Computed values

* Fe3O3(OH)3·H2O [P1]: r2SCAN+U+rVV10 calculated band gap 2.12 eV
* AlO(NO3) [Pmn21], no spin: r2SCAN+rVV10 volume 10.8 Å³/atom
* low-temperature orthorhombic lanthanum copper oxide: r2SCAN max. atomic moment 0.50 Bohr magnetons, magnetization 0.00 T, ferromagnetic stabilization energy relative to the lowest competing magnetic order -99 meV per magnetic atom; vs experiment: ordered moment = 0.48 μB (for Cu)
* Zr-Ti-V-Mn compound ZrTiVMn3 [R3m], (11-20) surface: r2SCAN surface formation energy 2.05 J/m²
* lithium chromium titanium nitride (Li3CrTi4N8) [C2/m]: PBEsol crystallographic density Dx 4.41 g/cc, decomposition energy ΔEd (compound minus competing phases) 143 meV/atom, density of states at the Fermi level 0.23 per eV per atom
* MgCN2 [I-42d]: r2SCAN crystallographic density Dx 3.51 g/cc, decomposition energy ΔEd (compound minus competing phases) 570 meV/atom, cohesive energy of the solid 4.91 eV/atom
* lutetium cobalt carbide (LuCoC) [P2_1/c], (100) surface, spin polarization neglected: PBEsol work function Φ 2.52 eV
* strontium lutetium oxide (Sr2Lu2O5) [Cmc2_1]: r2SCAN volume 15.0 Å³/atom
* MgNi3P2 [C2/m]: r2SCAN crystallographic density Dx 5.83 g/cc, decomposition energy ΔEd (compound minus competing phases) -1 meV/atom, cohesive energy of the solid 4.35 eV/atom, density of states at the Fermi level 0.43 per eV per atom
* double perovskite CrFeLa2O6 [P2_1/c]: r2SCAN+U calculated band gap 2.37 eV
* Hg3AsSe4Br [P6_3mc]: r2SCAN+rVV10 shear modulus of elasticity 15 GPa, elastic modulus 38 GPa
* O'3-NaNiO2 [C2/m]: a test of r2SCAN's magnetic order (no splitting calculated) mean AM spin splitting at the HSE06 level 0.000 eV
* Ca3Ru [Cmmm]: r2SCAN volume 33.4 Å³/atom
* Co-Ni compound Co2Ni [Pnma]: r2SCAN formation energy from the elements -0.01 eV/atom
* copper chromium sulfide (Cu2Cr3S5) [P6/mmm]: r2SCAN net magnetization 0.00 μB/atom
* FeGeTe3 [Pmn2_1]: r2SCAN+rVV10 formation energy from the elements -0.04 eV/atom
* bismuth iron oxide (Bi2Fe3O7) [P2_1], (010) surface: r2SCAN+rVV10 (remark: may be polar) surface formation energy 0.80 J/m²
* Mn4W2O9 [Cc]: r2SCAN+U volume 11.6 Å³/atom
* sodium manganese platinum arsenide (NaMn2PtAs) [P4/nmm]: r2SCAN B0 54 GPa
* Mn2AlO5(OH) [Pmn21]: the RPA on the volume (on r2SCAN's orbitals) RPA equilibrium volume 8.47 Å³/atom
* double perovskite CuBiCs2Cl6(111) slab [Fm-3m]: r2SCAN (remark: perhaps lowered by a distortion) surface formation energy 0.24 J/m²
* B2S(11-20) slab [P-3m1]: r2SCAN surface formation energy 0.04 J/m²
* magnesium niobium iron phosphide (MgNbFe2P2) [P4/nmm]: r2SCAN max. atomic moment 2.55 Bohr magnetons, magnetization 0.00 T, spin polarization ratio at the Fermi energy (absolute value) 0.00 %, ferromagnetic stabilization energy relative to the lowest competing magnetic order -16 meV per magnetic atom
* CmCo2 [I4_1/amd]: r2SCAN max. atomic moment 7.03 Bohr magnetons, magnetization 1.21 T, spin polarization ratio at the Fermi energy (absolute value) 64 %, ferromagnetic stabilization energy relative to the lowest competing magnetic order 24 meV per magnetic atom
* indium telluride (InTe2) [Cc]: r2SCAN+rVV10 crystallographic density Dx 5.92 g/cc, decomposition energy ΔEd (compound minus competing phases) 91 meV/atom, cohesive energy of the solid 2.82 eV/atom
* AgSbTe(001) slab [P2_1/c]: r2SCAN+rVV10 surface formation energy 0.38 J/m²
* strontium ruthenium oxide (Sr2RuO5) [C2/c]: r2SCAN volume 13.2 Å³/atom
* indium rhenium sulfide (InReS3) [P-1]: r2SCAN+rVV10 volume 21.6 Å³/atom
* strontium gallium silicide (Sr2Ga3Si4) [Ibam]: r2SCAN volume 21.8 Å³/atom
* Ni2Pd3 [P4/mmm], (103) surface: r2SCAN surface formation energy 1.74 J/m²
* lithium silver vanadium oxide (LiAg2VO4) [Cmce]: r2SCAN formation energy from the elements -1.69 eV/atom
* cesium lithium magnesium hydride (CsLiMgH4) [R3m]: r2SCAN volume 14.7 Å³/atom